low-density a-InGaZnO4 (ρ = 5.53 g/cm³), O atom (neighbours Ga at 1.84 Å (which has 4 O), Ga at 1.87 Å (4 O), In at 2.18 Å (6 O)), defect-free, quenched sample 4, 1 eV broadening, energy scale calibrated to ZnO's measured peak
functional: r2SCAN with a full core hole
remark: not checked against measurements; a learned potential made the glass
O K-edge XANES peak height (absolute cross section, peak 1 of 3): 1.00 Mb
O K-edge absorption cross section at the 2nd of 3 peaks: 1.19 Mb
oxygen K-edge X-ray absorption cross section at peak 3 of 3: 0.41 Mb

In-Ga-Zn oxide (amorphous, 3:1:1 metal atomic ratio), O atom (neighbours In at 2.06 Å (which has 5 O), In at 2.09 Å (5 O), In at 2.15 Å (5 O)), defect-free, quenched sample 1, 1 eV broadening, energy scale calibrated to ZnO's measured peak
functional: r2SCAN with a full core hole
remark: not checked against measurements; a learned potential made the glass
O K-edge XANES peak height (absolute cross section, peak 1 of 2): 1.06 Mb
O K-edge absorption cross section at the 2nd of 2 peaks: 0.45 Mb

amorphous In-Zn-O with In:Zn = 1:1, O atom (neighbours Zn at 1.92 Å (which has 4 O), In at 2.15 Å (5 O), In at 2.39 Å (6 O), In at 2.41 Å (6 O)), defect-free, quenched sample 4, 1 eV broadening, energy scale calibrated to ZnO's measured peak
functional: LAK with a full core hole on r2SCAN geometries
remark: not checked against measurements; a learned potential made the glass
O K-edge XANES peak height (absolute cross section, peak 1 of 3): 0.99 Mb
O K-edge absorption cross section at the 2nd of 3 peaks: 0.70 Mb
oxygen K-edge X-ray absorption cross section at peak 3 of 3: 0.70 Mb

In2O3 (amorphous), O atom (neighbours In at 2.08 Å (which has 5 O), In at 2.14 Å (6 O), In at 2.18 Å (6 O), In at 2.41 Å (6 O)), defect-free, quenched sample 1, 1 eV broadening, energy scale calibrated to ZnO's measured peak
functional: r2SCAN with half a core hole
remark: not checked against measurements; a learned potential made the glass
O K-edge XANES peak height (absolute cross section, peak 1 of 2): 1.43 Mb
O K-edge absorption cross section at the 2nd of 2 peaks: 0.96 Mb

In-Ga-Zn oxide (amorphous, 1:1:2 metal atomic ratio), O atom (neighbours Ga at 1.88 Å (which has 5 O), Zn at 1.92 Å (4 O), In at 2.10 Å (5 O)), defect-free, quenched sample 1, 1 eV broadening, energy scale calibrated to ZnO's measured peak
functional: LAK with a full core hole on r2SCAN geometries
remark: not checked against measurements; a learned potential made the glass
O K-edge XANES peak height (absolute cross section, peak 1 of 5): 0.92 Mb
O K-edge absorption cross section at the 2nd of 5 peaks: 0.65 Mb
oxygen K-edge X-ray absorption cross section at peak 3 of 5: 0.54 Mb
absolute height of the 4th of 5 oxygen K-edge XAS peaks: 0.77 Mb
absolute height of the 5th of 5 oxygen K-edge XAS peaks: 0.57 Mb

amorphous In-Ga-Zn oxide (In:Ga:Zn = 5:1:3), O atom (neighbours In at 2.07 Å (which has 5 O), In at 2.09 Å (6 O), In at 2.20 Å (6 O); 3.6 Å from the defect) at an O vacancy (charge 0; the missing O was bonded to 2 In, 1 Ga and 1 Zn; nearest metals In at 1.6 Å, In at 2.0 Å, Zn at 2.5 Å, Ga at 2.8 Å and Zn at 3.6 Å), 1 eV broadening, energy scale calibrated to ZnO's measured peak
functional: r2SCAN with half a core hole
remark: not checked against measurements; a learned potential made the glass
O K-edge XANES peak height (absolute cross section, peak 1 of 2): 1.09 Mb
O K-edge absorption cross section at the 2nd of 2 peaks: 0.95 Mb

In-Ga-Zn oxide (amorphous, 2:1:1 metal atomic ratio), O atom (neighbours Zn at 2.04 Å (which has 4 O), In at 2.18 Å (5 O), In at 2.20 Å (5 O), In at 2.25 Å (6 O)), defect-free, quenched sample 3, 1 eV broadening, energy scale calibrated to ZnO's measured peak
functional: r2SCAN with a full core hole
remark: not checked against measurements; a learned potential made the glass
O K-edge XANES peak height (absolute cross section, peak 1 of 2): 1.14 Mb
O K-edge absorption cross section at the 2nd of 2 peaks: 0.69 Mb

In-Ga-Zn oxide (amorphous, 1:1:4 metal atomic ratio), O atom (of a hydroxyl; neighbours Zn at 1.98 Å (which has 4 O), In at 2.06 Å (5 O); H at 0.985 Å; 0.99 Å from the defect) at interstitial H (charge +1; as a hydroxyl; nearest metals Zn at 2.3 Å, Ga at 2.5 Å, Zn at 2.5 Å, In at 2.6 Å and Zn at 2.9 Å), 1 eV broadening, energy scale calibrated to ZnO's measured peak
functional: r2SCAN with half a core hole
remark: not checked against measurements; a learned potential made the glass; includes a lasting rearrangement of the glass
O K-edge XANES peak height (absolute cross section, peak 1 of 2): 0.71 Mb
O K-edge absorption cross section at the 2nd of 2 peaks: 1.46 Mb

amorphous In-Ga-O with In:Ga = 1:1, O atom (neighbours Ga at 1.81 Å (which has 4 O), Ga at 1.83 Å (4 O), In at 2.19 Å (6 O); 1.63 Å from the defect) at an O vacancy (charge +2; the missing O was bonded to 1 In and 3 Ga; nearest metals In at 2.0 Å, Ga at 2.3 Å, Ga at 2.5 Å, Ga at 2.6 Å and Ga at 2.9 Å), 1 eV broadening, energy scale calibrated to ZnO's measured peak
functional: LAK with a full core hole on r2SCAN geometries
remark: not checked against measurements; a learned potential made the glass
O K-edge XANES peak height (absolute cross section, peak 1 of 6): 0.95 Mb
O K-edge absorption cross section at the 2nd of 6 peaks: 0.87 Mb
oxygen K-edge X-ray absorption cross section at peak 3 of 6: 0.79 Mb
absolute height of the 4th of 6 oxygen K-edge XAS peaks: 0.53 Mb
absolute height of the 5th of 6 oxygen K-edge XAS peaks: 0.51 Mb
absolute height of the 6th of 6 oxygen K-edge XAS peaks: 0.53 Mb

amorphous In-Zn oxide (In:Zn = 1:3), O atom (neighbours Zn at 2.02 Å (which has 4 O), Zn at 2.04 Å (4 O), Zn at 2.05 Å (4 O), In at 2.20 Å (5 O); 2.07 Å from the defect) at an O vacancy (charge +2; the missing O was bonded to 1 In and 3 Zn; nearest metals Zn at 1.9 Å, In at 2.6 Å, Zn at 2.7 Å, Zn at 2.7 Å and Zn at 3.1 Å), 1 eV broadening, energy scale calibrated to ZnO's measured peak
functional: r2SCAN with half a core hole
remark: not checked against measurements; a learned potential made the glass
O K-edge XANES peak height (absolute cross section, peak 1 of 3): 1.17 Mb
O K-edge absorption cross section at the 2nd of 3 peaks: 0.86 Mb
oxygen K-edge X-ray absorption cross section at peak 3 of 3: 0.66 Mb

In-Ga-Zn oxide (amorphous, 4:1:1 metal atomic ratio), mean spectrum of 32 random O atoms, defect-free, 1 eV broadening, energy scale calibrated to ZnO's measured peak
functional: r2SCAN with half a core hole
remark: not checked against measurements; a learned potential made the glass
O K-edge XANES peak height (absolute cross section, peak 1 of 2): 0.92 Mb
O K-edge absorption cross section at the 2nd of 2 peaks: 0.94 Mb

amorphous In-Ga-Zn oxide (In:Ga:Zn = 2:1:2), O atom (neighbours Ga at 1.82 Å (which has 5 O), Zn at 1.87 Å (4 O), Zn at 1.95 Å (5 O)), defect-free, quenched sample 2, 1 eV broadening, energy scale calibrated to ZnO's measured peak
functional: r2SCAN with half a core hole
remark: not checked against measurements; a learned potential made the glass
O K-edge XANES peak height (absolute cross section, peak 1 of 4): 0.88 Mb
O K-edge absorption cross section at the 2nd of 4 peaks: 1.28 Mb
oxygen K-edge X-ray absorption cross section at peak 3 of 4: 0.72 Mb
absolute height of the 4th of 4 oxygen K-edge XAS peaks: 0.53 Mb

amorphous In-Ga-Zn oxide (In:Ga:Zn = 4:2:3), O atom (of a hydroxyl; neighbours Zn at 1.94 Å (which has 5 O), In at 2.11 Å (5 O); H at 1.017 Å; 1.02 Å from the defect) at interstitial H (charge +1; as a hydroxyl; nearest metals Zn at 2.3 Å, In at 2.4 Å, Ga at 2.5 Å, Zn at 2.7 Å and In at 3.0 Å), 1 eV broadening, energy scale calibrated to ZnO's measured peak
functional: LAK with a full core hole on r2SCAN geometries
remark: not checked against measurements; a learned potential made the glass; includes a lasting rearrangement of the glass
O K-edge XANES peak height (absolute cross section, peak 1 of 4): 0.96 Mb
O K-edge absorption cross section at the 2nd of 4 peaks: 0.75 Mb
oxygen K-edge X-ray absorption cross section at peak 3 of 4: 1.15 Mb
absolute height of the 4th of 4 oxygen K-edge XAS peaks: 0.41 Mb

In-Ga-Zn oxide (amorphous, 3:1:2 metal atomic ratio), O atom (neighbours Zn at 1.96 Å (which has 4 O), Zn at 1.97 Å (4 O), Zn at 1.98 Å (4 O), Zn at 2.01 Å (4 O)), defect-free, quenched sample 3, rearranged to a lower form, 1 eV broadening, energy scale calibrated to ZnO's measured peak
functional: r2SCAN with half a core hole
remark: not checked against measurements; a learned potential made the glass
O K-edge XANES peak height (absolute cross section, peak 1 of 2): 1.49 Mb
O K-edge absorption cross section at the 2nd of 2 peaks: 0.75 Mb

amorphous In-Ga-Zn oxide (In:Ga:Zn = 10:1:1), O atom (neighbours Ga at 1.88 Å (which has 4 O), In at 2.05 Å (5 O), Zn at 2.18 Å (5 O), In at 2.22 Å (6 O)), defect-free, quenched sample 4, 1 eV broadening, energy scale calibrated to ZnO's measured peak
functional: LAK with a full core hole on r2SCAN geometries
remark: not checked against measurements; a learned potential made the glass
height of the only peak in the O K-edge absorption cross-section: 0.98 Mb

Ga2O3 (amorphous), O atom (of a hydroxyl; neighbours Ga at 1.95 Å (which has 5 O), Ga at 1.96 Å (5 O); H at 0.975 Å; 0.98 Å from the defect) at interstitial H (charge +1; as a hydroxyl; nearest metals Ga at 2.3 Å, Ga at 2.4 Å, Ga at 2.5 Å, Ga at 2.7 Å and Ga at 3.1 Å), 1 eV broadening, energy scale calibrated to ZnO's measured peak
functional: r2SCAN with half a core hole
remark: not checked against measurements; a learned potential made the glass
O K-edge XANES peak height (absolute cross section, peak 1 of 3): 0.84 Mb
O K-edge absorption cross section at the 2nd of 3 peaks: 1.56 Mb
oxygen K-edge X-ray absorption cross section at peak 3 of 3: 0.95 Mb

In-Ga-Zn oxide (amorphous, 1:3:6 metal atomic ratio), O atom (neighbours Ga at 1.87 Å (which has 4 O), Ga at 1.91 Å (4 O), Ga at 1.91 Å (4 O)), defect-free, quenched sample 3, 1 eV broadening, energy scale calibrated to ZnO's measured peak
functional: r2SCAN with half a core hole
remark: not checked against measurements; a learned potential made the glass
O K-edge XANES peak height (absolute cross section, peak 1 of 3): 1.18 Mb
O K-edge absorption cross section at the 2nd of 3 peaks: 1.40 Mb
oxygen K-edge X-ray absorption cross section at peak 3 of 3: 0.51 Mb